Q: What does LAK on r2SCAN geometries give for an O atom (bonded to 4 Zn; 3.52 Å from the defect) at interstitial H (charge -1; as a hydroxyl; nearest metals Zn at 2.4 Å, Zn at 2.5 Å, Ga at 2.8 Å, Ga at 2.9 Å and Zn at 2.9 Å) in amorphous oxide with a metal composition of In:Ga:Zn = 1:3:6 (remark: such values missed their lab check; a learned potential made the glass; it may ionize in a larger cell; metals trap two of the electrons, and in HSE06 such forms are almost never as stable as charge +1)?
A: The ¹⁷O QCC (C_Q) is 2.10 MHz.

Task: estimate the RPBE//rev-vdW-DF2 result for the surface reaction BOC(CH3)(CHC(CH3)(O))(ads) → acac(ads) + B(ads) on Ru(10-11) (acac: acetylacetonate) (remark: not checked against measurements).
Answer: ΔEr (each adsorbed species calculated separately) -0.02 eV

Q: What does CCSD(T)//ωB97X-D3(BJ) give for the polar dissociation of an isolated GeHF2Cl molecule to GeF2Cl⁺ and H⁻ by electron impact (remark: not checked against measurements)?
A: The thermodynamic energy threshold E_thr at 0 K is 12.22 eV.

Q: What does r2SCAN+rVV10 give for the reaction N-H* + Hf(NEtMe)4 → N-Hf(NEtMe)3* + HNEtMe (Hf(NEtMe)4 = tetrakis(ethylmethylamido)hafnium) on AlN(0001), with NH2 on three in four of the top Al atoms and NH3 on the rest (1.00 nm² cell) (remark: crowded by its periodic images; the polar slab has an unscreened field)?
A: The H–N separation at the saddle point for the bond that forms is 1.29 Å, the Hf–N separation at the saddle point for the bond that forms is 2.89 Å, the N–H separation at the saddle point for the bond that breaks is 1.32 Å, the Hf–N separation at the saddle point for the bond that breaks is 2.21 Å, the lower bound on the saddle-point imaginary frequency is 991 cm^-1 and the zero-point energy difference between the transition state and the separated reactants is -0.01 eV.

Q: What does ωB97X-D3(BJ) give for gaseous CaI⁺ (singlet, cation of: calcium monoiodide)?
A: The zero-point vibrational energy is 0.021 eV and the harmonic wave number ν̃_harm is 337 cm^-1.

Task: estimate the r2SCAN+rVV10 on r2SCAN geometries result for one impact of a neutral 25 eV He atom on bare W(100) slab (incident along the normal, on a line that passes 1.29 Å from W at the top and 1.64 Å from W at the top, slab at 0 K, at the moment of the greatest force on the projectile) (remark: not checked against measurements; one trajectory, not a mean).
Answer: potential energy relative to the slab at rest and the projectile at infinity 18.15 eV

Task: estimate the LAK on r2SCAN geometries result for an In atom (bonded to 6 O at 2.08 to 2.44 Å) in amorphous oxide with a metal composition of In:Ga:Zn = 5:1:6 (quenched structure 1, no defects) (remark: such values missed their lab check, which had only other elements; a learned potential made the glass).
Answer: indium-115 quadrupolar coupling C_Q -203 MHz

Task: estimate the rev-vdW-DF2 result for an ordered monolayer of the silanetriol C12H28O3Si (O-H* + R-Si(OH)3 → O-Si(OH)2R* + H2O, R = dodecyl) on β-Si3N4(0001) terminated with 6.0 OH nm⁻² and 6.0 NH nm⁻² (coverage 4 molecules nm⁻², 2 per surface cell) (remark: this kind of calculation missed its lab check; such changes were mostly too negative; the silanes aren't cross-linked).
Answer: surface-dipole contribution to the work function change on coating (vacuum-level step, no band bending) -1.65 eV

Q: What does HSE06 give for interstitial Ni in monoclinic HfO2 (P21/c) (charge +3, spin 1/2, about C1 symmetry, nucleus: Hf with 7 O at 2.02 to 2.23 Å and 1 Ni at 2.56 Å, 2.56 Å from the atom with the most spin)?
A: The site spin magnetisation (Voronoi-cell integration) is -0.002 electrons and the integrated d spin density inside the atomic PAW sphere is -0.001 electrons.

Q: What does r2SCAN+rVV10 give for a top Sn atom (originally bonded to 5 O) carrying 4 HCOO (the surface has 4 H on its O atoms) on pristine rutile SnO2(110) (1.29 nm^2 surface supercell) (remark: a state may be metastable; sensitive to the slab's thickness)?
A: The Bader atomic charge of Sn is 2.62 e, the total net charge on the ligands (Bader) is -2.75 e, the outward movement of the Sn atom is 2.05 Å, the shortest Sn–surface bond length is 2.15 Å and the number of bonds still linking the Sn atom to the surface is 3.

Q: What does r2SCAN ΔSCF on r2SCAN+rVV10 geometries give for a surface Ti atom (bonded to 8 Si, and to O of the adsorbate; level with the adsorbate-free surface's top heavy atom) beside intact adsorbed EtOH on bare C54-TiSi2(001) (coverage 0.64 per nm²) (remark: its lab check passed, but had no case like this; the thin slab distorts; the surface is metastable, as it has a lower form; its calibration, in a metal, may not carry over)?
A: The Ti 2p3/2 BE (vs. EF, one-point calibration to experiment) is 454.07 eV.

Q: What does PBEsol + Landauer transport give for C at the Σ5 (310)[001] symmetric tilt grain boundary in fcc Ir (interstitial, 4.28 solute atoms per nm²) (remark: the same calculation in r2SCAN missed its lab check on pure metals' clean boundaries; the functionals differ widely on the added resistance; may not be converged)?
A: The solute-induced increase in specific grain boundary resistance is 0.039 fΩ m², the area-normalized resistance is 0.823 fΩ m², the mean reflection coefficient for electrons is 62.8 % and the ballistic Landauer conductance per unit area is 0.7640 ×10¹⁵ S/m².

Task: estimate the r2SCAN result for Re on Si's site in diamond cubic Si (Fd-3m) (charge -1).
Answer: distance between Re and its 4 nearest Si neighbours 2.34 Å and Re–Si stretching force constant for the 4 nearest Si neighbors 12.3 eV/Å²

Task: estimate the harmonic transition-state theory on rev-vdW-DF2 result for the dissociation of adsorbed Al(CH3CH(CH2)CH3)Br into Al(CH3CH(CH2)CH3)* and Br* on Al-terminated γ-TiAl(110) (remark: this method missed its lab check on barriers).
Answer: log10(kf/s⁻¹) at 200 °C 11.1, log10(kf/s⁻¹) at 300 °C 11.3, log10(kf/s⁻¹) at 400 °C 11.5 and log10 of the reverse rate constant in s⁻¹ at 300 °C, per site at unit coverages 11.9

Task: estimate the LDA result for vacancy-compensated Cd-doped Pca2₁ Hf0.5Zr0.5O2, Cd on 3.12% of cation sites and vacancies on 1.56% of O sites (stress-free cell, one SQS of composition Zr16Hf15CdO63, uniform +P to -P reversal, polar ↔ spacer layers) (remark: not checked against measurements).
Answer: energy offset of the reversed-polarization state from the starting state, without dopant migration 16.9 meV per formula unit and spontaneous polarization Ps (half the switched charge along c) 53.1 μC cm⁻²

Q: What does B2GP-PLYP-D3(BJ)//ωB97X-D3(BJ) give for electron-impact dissociative attachment of CHFCl2 gas forming CFCl2 and H⁻ (remark: not checked against measurements)?
A: The thermodynamic energy threshold E_thr at 0 K is 3.52 eV.

Task: estimate the r2SCAN result for m-ZrO2 (P21/c) (polar-phase (111) in-plane lattice, ε∥ = +3%, this phase in its lowest-energy epitaxial orientation) (remark: not checked against measurements).
Answer: total energy relative to the ferroelectric orthorhombic (Pca2_1) film -49.0 meV per formula unit

Task: estimate the HSE06 on r2SCAN geometries result for a Zn atom (bonded to 4 O; 2.64 Å from the defect) at interstitial H (charge -1; as H on metal; nearest metals Zn at 1.6 Å, In at 2.1 Å, In at 2.3 Å, Zn at 2.6 Å and Zn at 3.1 Å) in amorphous In-Zn oxide (In:Zn = 1:1) (remark: such values missed their lab check; a learned potential made the glass; usually not the lowest form at this charge; includes a lasting rearrangement of the glass).
Answer: zinc-67 quadrupolar coupling C_Q 18.3 MHz

Task: estimate the RPBE on r2SCAN geometries result for glide on (01-11) with slip vector 1/3[2-1-10] in molybdenum phosphide (#187) (remark: not checked against measurements).
Answer: unstable stacking energy, atoms relaxed only perpendicular to the fault plane 1879 mJ/m²

Q: What does rev-vdW-DF2 give for CH3CCH* on Si-terminated PtSi(011) (setting with b < a < c)?
A: The adsorption zero-point energy difference, adsorbed minus free state is 0.08 eV, the adsorbate net charge from Bader charge analysis is -1.18 e, the work function shift on adsorption at 1 adsorbate per 1.58 nm² is -0.43 eV and the harmonic ν_max of the adsorbate is 3007 cm^-1.

Task: estimate the transition-state theory on HSE06-D3(BJ)//r2SCAN+rVV10 result for the reaction SiH2(g) + CH3* → CH2(SiH3)* (insertion in a surface bond) at a surface Si atom at a step's edge on otherwise H-covered 4H-SiC(000-1) with bilayer steps (a neighbouring Si bears H, 2.62 nm² cell) (remark: not checked against measurements).
Answer: log10 of the rate coefficient in s⁻¹ for crossing the barrier out of the adsorbed state at 1100 °C 8.7, log10 of the rate coefficient in s⁻¹ for crossing the barrier out of the adsorbed state at 1350 °C 9.3 and log10 of the rate coefficient in s⁻¹ for crossing the barrier out of the adsorbed state at 1600 °C 9.7

Task: estimate the HSE06 on r2SCAN geometries result for a Zn atom (bonded to 4 O; to 5 O without the defect; 2.22 Å from the defect) at an O vacancy (charge 0; the missing O was bonded to 2 In, 1 Ga and 1 Zn; nearest metals Ga at 1.7 Å, In at 2.0 Å, In at 2.2 Å, Zn at 2.2 Å and Zn at 3.1 Å) in amorphous In-Ga-Zn oxide (In:Ga:Zn = 2:1:1) (remark: such values missed their lab check; a learned potential made the glass; it may ionize in a larger cell).
Answer: zinc-67 quadrupolar coupling C_Q 19.6 MHz

Task: estimate the LAK + Landauer transport result for the Σ5 (430)/(100)[001] asymmetric tilt grain boundary in bcc Mo (remark: the same calculation in r2SCAN missed its lab check).
Answer: area-normalized resistance 0.997 fΩ m², average reflection probability R for electrons incident from the (430) grain 52.5 %, average reflection probability R for electrons incident from the (100) grain 54.9 % and ballistic Landauer conductance per unit area 0.5386 ×10¹⁵ S/m²

Q: What does r2SCAN give for an In atom (bonded to 5 O; 3.12 Å from the defect) at an O vacancy holding two H (charge +2; as one H on metal and a hydroxyl; the missing O was bonded to 1 In and 3 Zn; nearest metals Zn at 1.9 Å, In at 1.9 Å, Zn at 2.0 Å, Zn at 3.1 Å and Zn at 3.2 Å) in low-density amorphous InGaZnO4 (4.75 g/cm³) (remark: such values missed their lab check, which had only other elements; a learned potential made the glass)?
A: The indium-115 quadrupolar coupling C_Q is 131 MHz and the ηQ is 0.34.